Computed values

CuAu-type InGaAs<sub>2</sub>, O<sub>As</sub> center, at the allowed chemical potentials that minimize its formation energy by r2SCAN+rVV10 with HSE06 band edges → formation energy (charge +1, Fermi level at VBM) 1.64 eV, formation energy (charge 0, Fermi level at VBM) 2.25 eV, formation energy (charge -1, Fermi level at VBM) 2.65 eV